## HfZrO4 [Cmmm], Pb on Zr's site
DD-RSH-CAM results
remark: spin-orbit coupling matters here, and is left out
transition level above valence band (0/-2): 3.77 eV
transition level below conduction band (0/-2): 2.68 eV